Calculated properties

| formula | space group | case | method | remark | result |
|---|---|---|---|---|---|
| Si$_{3}$N$_{4}$ on the polar planes of GaN | - | N dangling bond (backed by two Si) (charge 0; spin moment 1 μB; 3.3 Å into the amorphous Si3N4 from the interface at the Ga face (0001) of GaN; nearest its centre are N at 0.0 Å, Si at 1.7 Å and Si at 1.7 Å) in a stack | PBEsol on HSE06 geometries | atoms' shifts narrowly missed their lab check; one small model of the interface | mean initial-state Si 2p core-level shift (CLS) in binding energy due to the defect for 2 atoms at 3.4 Å from its centre 0.01 eV |
| *NH$_{2}$ → *NH + *H on the Si/Ti-terminated Ti$_{5}$Si$_{3}$(0001) facet | - | - | rev-vdW-DF2 | the program warned about an electronic state | N–H distance in the transition state, breaking bond 1.32 angstrom; abs(ν$_{imag}$) at the TS, rigid slab 1175 cm-1; Bader charge on the adsorbate in the transition state (net) -1.02 e; change in forward activation energy on including zero-point energy -0.16 eV |
| bare (111)-oriented copper surface | - | surface Cu atom (bonded to 9 Cu, and to I of the adsorbate; level with the adsorbate-free surface's top heavy atom; one of 6 alike) beside reacted BI3 (split into BI (on Cu) and 2 × I (on Cu)), adsorption density 1.14 nm⁻² | RPBE ΔSCF on r²SCAN+rVV10 geometries | its lab check passed, but had no case like this; other products may be lower | Cu 2p3/2 binding energy (referenced to the Fermi level, calibrated to one measured line) 932.69 eV; E$_{B}$(Cu 2p3/2) − E$_{B}$(substrate Cu 2p3/2) -0.12 eV |
| cubic La2O3 | Ia-3 | As on La's site, on the 8a site with 6 O neighbours at a mean 2.45 Å | DD-RSH-CAM | r2SCAN misplaces the host's 4f levels; the host's gap may be too wide | (2+/0) transition level above the valence band 3.14 eV; (2+/0) transition level below the conduction band 3.08 eV |
| wurtzite GaN | P6$_{3}$mc | Be$_\text{i}$-B$_\text{Ga}$, charge 0, C1 but nearly Cs symmetry, local vibrational mode: the highest of 13, mainly a stretch of N-B | RPBE at r²SCAN's lattice | - | harmonic wavenumber 1180 cm-1 |
| monoclinic HfO$_{2}$ | - | O$_\text{i}$-Zr$_\text{Hf}$, charge -1, spin 1/2, about C1 symmetry, nucleus: Hf with 7 O at 2.05 to 2.24 Å, 3.18 Å from the atom with the most spin | DFT-HSE06 | this charge is never the stable one; the isotropic part lacks core polarization | hafnium-177 hyperfine interaction tensor eigenvalue closest to zero -10.3 MHz; intermediate-magnitude principal value of the ¹⁷⁷Hf hyperfine tensor -10.5 MHz; largest-magnitude principal value of the ¹⁷⁷Hf hyperfine tensor -11.5 MHz |
| solid Cd(diglyme)(hfac)2 | - | molecular crystal, sp. gr. P-1, Z(primitive) = 4 | rev-vdW-DF2 | this method missed its lab check on differences between like compounds | vibrational zero-point energy of the vapour relative to the solid -4.3 kJ mol⁻¹ |
| initially bare diamond(100), with symmetric dimers (2×1), after adsorbing 7.9 HF per nm² | - | removal of one surface atom as CF(g), periodic surface cell, 1.01 nm² in area | RPBE//r²SCAN+rVV10 | not checked against measurements; an upper bound; r2SCAN+rVV10's magnetism here may be an artefact | ΔE$_{rem}$ (minimum over sites found, any ligands supplied by the surface) 8.24 eV |
| neighbouring Nb_W + O_Se defect pair in a free-standing 2H-WSe$_{2}$ monolayer | - | - | r²SCAN+rVV10 + spin-orbit coupling | a carrier spreads over the cell; such values missed their lab check | (0/-) acceptor level above the valence band 0.34 eV; (0/-) acceptor level below the conduction band 1.07 eV; CTL (0/-1) w.r.t. vacuum -4.74 eV |
| N$_{2}$H$_{4}$(ads) on CH$_{2}$CHCH$_{2}$-precovered Ir(111) with a CH$_{2}$CHCH$_{2}$ areal density of 2.9 × 10^14 cm⁻² | - | slab area 1.03 × 10⁻¹⁴ cm² per cell | rev-vdW-DF2 | - | total net Bader charge summed over the adsorbate atoms 0.21 e; change in surface work function after adsorption 0.11 eV; maximum harmonic vibrational wavenumber of the adsorbate 3385 cm-1 |
| H–Si(100)(2×1) with one Si–H bond per dimer atom | - | band of the antisymmetric stretch of H bonded to Ru and Si (one mode per cell) at the reacting site after the step Si-H* + Ru(EtCp)(dmpd) → Si-Ru(EtCp)* + Hdmpd (dmpd = 2,4-dimethylpentadienyl), computational cell 1.2 nm² in area | r²SCAN+rVV10 | not checked against measurements; the product may have lower forms | IR intensity per cell with the field normal to the surface 7.8 km/mol |
| reaction AlH3(N(CH3)3)* → AlH2(N(CH3)3)* + H* on Al-terminated Al3Ti(110) precovered with 7.1 Br per nm² | - | slab area 1.4 × 10⁻¹⁴ cm² per cell | r²SCAN+rVV10//rev-vdW-DF2 | the same calculation in rev-vdW-DF2 missed its lab check on clean surfaces' barriers; the layer has a lower arrangement that the search missed; the surface itself rearranges; the layer rearranges into a higher form than its reference, and a lower one may exist; the search may have missed a lower arrangement of the layer; may include a further rebuilding of the surface | transition-state energy relative to the gas-phase reactant -1.13 eV |
| bare Si$_{0.5}$Ge$_{0.5}$(100) slab with surface dimers buckled in a p(2 × 2) pattern | - | reacted SF6 (split into F3S (on Ge), F (on Ge) and 2 × F (on Si)), adsorption density 0.82 nm⁻² | r²SCAN on r²SCAN+rVV10 geometries | one random arrangement of the alloy; other products may be lower | change in vacuum level on adsorption (after minus before) 0.84 eV |
| β-PbF2(111) | - | reaction Pb(C2H5)* + F* + Zn(C2H5)2(g) → Pb(C2H5)2* + ZnF(C2H5)(g) at a top Pb atom (originally bonded to 7 F), 1.35 nm² cell | RPBE//r²SCAN+rVV10 | not checked against measurements; a state may be metastable; includes a rearrangement of the surface; may include a rearrangement of the surface | ΔE of ligand uptake 0.51 eV |
| Ru segregant at the Ta-terminated Rh(111)/WC-type TaN(0001) coincidence interface | - | area per solute 1.00 nm², supercell with 16:13 surface cells, rotation angle 13.9°, in-plane strains in TaN of 1.5% and 1.5% | RPBE | not checked against measurements; an idealized interface, with no sites tried inside the TaN | energy change on moving the solute from a substitutional site in bulk Rh to the most stable segregation site 0.07 eV |
| antiferrodistortive SrTiO$_{3}$ | - | Cr$_\text{Ti}$ center, charge +1, spin 1/2, about C1 symmetry, nucleus: Ti with 6 O at 1.83 to 2.09 Å, 3.94 Å from the atom with the most spin | PBEsol on HSE06 geometries | hardly checked against measurements for such a metal; some of the distortion may be the host's own | isotropic part of the ⁴⁷Ti hyperfine tensor 0.69 MHz; dipolar hyperfine constant T for ⁴⁷Ti (A∥ = a$_{iso}$ + 2T) -0.10 MHz |
| beta-Ga2O3 | C2/m | C on O's site next to Fe on Ga's site, charge +1, spin 2, on the Ga site with 6 O at a mean 2.00 Å and the O site with 3 Ga at a mean 1.87 Å, about Cs symmetry, nucleus: Fe with 5 O at 1.93 to 2.10 Å and 1 C at 2.09 Å, part of the defect and with the most spin | DFT-HSE06 | transition-metal guests' couplings missed their lab check; may be spin-contaminated; the orbital term is left out, and may be large | ⁵⁷Fe hyperfine principal value of smallest magnitude -25.1 MHz; ⁵⁷Fe hyperfine principal value of intermediate magnitude -25.4 MHz; largest-magnitude principal component of A(⁵⁷Fe) -32.8 MHz; core-electron contribution to the iron-57 contact hyperfine constant -35.0 MHz |
| Ru(0001), with a quarter layer of O in hcp hollows (2×2) | - | surface O atom (bonded to 2 Ru, and to Si of the adsorbate; 0.6 Å above the adsorbate-free surface's top heavy atom) beside reacted SiMeCl3 (split into CH3ClSi (on O and Ru) and 2 × Cl (on Ru)), coverage 0.99 per nm² | r²SCAN ΔSCF on r²SCAN+rVV10 geometries | its lab check passed, but had no case like this; other products may be lower | O 1s binding energy (referenced to the Fermi level, calibrated to one measured line) 529.90 eV |
| dissociative ionization of gaseous MoCl$_{5}$(NH$_{2}$) by electron impact to give MoCl$_{5}$ + NH$_{2}$⁺ + 2 e⁻ | - | - | CCSD(T)//ωB97X-D3(BJ) | not checked against measurements; some of this molecule's thresholds have a large triples correction | thermodynamic threshold energy at 0 K 12.74 eV |
| chlorinated α-Al2O3(0001), with 5.1 terminal Cl and 5.1 bridging OH per nm² | - | recoil ejection of OH from the surface, kick along the outward normal to the group OH as a whole, which has 3 O-Al bonds to the surface and whose O lies 2.63 Å below the highest atom, 1.37 nm² cell at 0 K, one trajectory after a recoil of 10.66 eV | r²SCAN molecular dynamics | - | ΔE$_{pot}$ at 63.67 fs 8.37 eV; ΔE$_{pot}$ at 78.91 fs 8.19 eV; ΔE$_{pot}$ at 94.5 fs 8.36 eV |
| Al(111) surface, no adsorbates or surface termination groups | - | reaction Si2H6 → SiH3* + SiH3* (dissociative adsorption), slab model with a 1.10 nm² lateral cell | transition-state theory on r²SCAN+rVV10 | this method missed its lab check on barriers; a lower path may exist | log10 of the rate constant in s⁻¹ from the adsorbed state at 300 °C 1.6; log10 of the rate constant in s⁻¹ from the adsorbed state at 400 °C 3.3 |
| second intermediate in the aqueous cleavage of the Si-Si bond of SiF3-SiH(SiH3)2 (a cluster model of silicon) by water | - | 3 further explicit waters, in pure water, associative path; at this point: adduct | B3LYP-D4/C-PCM | - | d(Si–Si) for the bond to the leaving group 2.377 angstrom |
| bare wurtzite ZnO(10-10) | - | surface Zn atom (bonded to 3 O, and to Cl of the adsorbate; 0.1 Å above the adsorbate-free surface's top heavy atom; one of 3 alike) beside the adsorbed product of the step TiCl3* → TiCl2* + Cl* (earlier: TiCl4 dissociates at its bond to Cl), coverage 0.75 per nm² | r²SCAN on r²SCAN+rVV10 geometries | the product may have lower forms | Bader charge on Zn in the ground state 1.26 e; net Bader charge of the core-ionized zinc atom, core-hole charge included 1.82 e; full span of initial-state Zn 2p3/2 XPS shifts within the set of like atoms (highest − lowest) 0.27 eV |
| Cl-terminated Ge(111) with one Cl per top-layer Ge atom | - | etch step (*Ge)GeCl3 + *Ge-Cl → *Ge-*Ge + GeCl4(g), where the two that stay were already bonded before the step (GeCl4 leaving, with a neighbour's Cl; once the site has reacted with 2 HCl), periodic surface cell, 1.25 nm² in area | HSE06-D3(BJ)//r²SCAN+rVV10 with a ωB97M-V cluster correction | r2SCAN+rVV10 missed its lab check on desorption; includes the strain of a crowded layer | reaction energy to the separated products 0.32 eV |
| aqueous [Pd(C3H4N2)2(H2O)2]²⁺ | - | square planar, singlet, ligand bound by 2 ring N, protonated at ring N ×2; ligand, in any protonation state: imidazole | ωB97M-V/SMD//B3LYP-D4 with 12 explicit outer waters | a structure keeps a stray imaginary mode | summed IAO partial charge of the outer waters 0.48 e |
| O-modified W(110) (3.5 O nm⁻² added to the bare surface) | - | recoil ejection of WO from the surface, 11.77 eV outward recoil normal to the surface applied to all of WO including shared ligands, one trajectory, 10 W-W and 2 O-W bonds to the surface, W 1.15 Å below the highest atom, A = 0.85 nm², T = 0 K, fragment tracked as kicked atoms plus retained ligands, lost pieces excluded | r²SCAN molecular dynamics | - | peak force opposing the fragment's departure 5.25 eV/Å; rise of the departing fragment at the greatest force 1.56 angstrom |
| initially unpassivated GaAs(110) with bromine adsorbed to an areal density of 4.4 atoms/nm² | - | periodic surface cell, 1.35 nm² in area | r²SCAN+rVV10 | a rebuilt layer, which a real surface needn't reach | initial mean Bader charge of surface Ga later bonded to 1 added Br 0.70 e; mean Bader charge of surface Ga bonded to 1 added Br, after modification 0.94 e; average initial length of the Ga–As back bonds left unbroken by the modification, for surface Ga atoms that bond to 1 added Br 2.438 angstrom; ⟨d(Ga–As)⟩ of the intact back bonds after modification for surface Ga bonded to 1 of the added Br atoms 2.471 angstrom |
| CH adsorbed on Al/Co-terminated CoAl(110) precovered with 4.4 AlCl per nm² | - | 0.91 nm² cell | optB88-vdW//rev-vdW-DF2 | the same calculation in rev-vdW-DF2 missed its lab check on clean surfaces | formation energy ΔE$_{f}$ with respect to gaseous CH$_{4}$ and H$_{2}$ 0.98 eV; weakening of adsorption relative to the clean surface (positive if weaker) 0.05 eV |
| Ta | Im-3m | Ga substituting for Ta at a ⟨100⟩ edge dislocation, Burgers vector b = ⟨100⟩, ξ = ⟨011⟩, glide on (011), linear defect density of 1 per 9.3 Å | DFT-PBEsol | the same calculation in r2SCAN missed its lab check | binding energy to the dislocation (positive = attractive) 1.50 eV |
| a-In-Ga-O (cation ratio In:Ga = 1:5) | - | Ga atom (bonded to 4 O at 1.82 to 1.86 Å), defect-free, melt-quenched sample 3 | HSE06 on r²SCAN geometries | such values missed their lab check; a learned potential made the glass | ⁷¹Ga quadrupole coupling constant (C_Q) -15.4 MHz |
| SiH$_{4}$ adsorbed on the Mo(321) surface precovered with 10.8 × 10^14 F atoms/cm² | - | slab area 1.11 × 10⁻¹⁴ cm² per cell | optB88-vdW//rev-vdW-DF2 | a rough estimate, and no saddle; the path's top lies elsewhere | E$_{barrier}$ for adlayer penetration, from the gas phase 0.36 eV |
| phosphosilicate glass (P/Si molar ratio 0.125, simulated as Si$_{32}$P$_{4}$O$_{74}$) | - | reaction P=O + HCl → P(Cl)-OH of one molecule with one P=O bond, at a 1.45 Å bond chosen as representative, where the P under attack has four O neighbors at 1.45, 1.57, 1.57 and 1.58 Å and the O of the double bond is bonded to 1 P | PBE0-D3(BJ) on r²SCAN+rVV10 geometries | the same calculation in r2SCAN+rVV10 missed its lab check on reaction energies; the glass is a bond-switching model | ΔE$_{rxn}$ (vs. free molecule + empty glass, negative = favourable) 0.79 eV |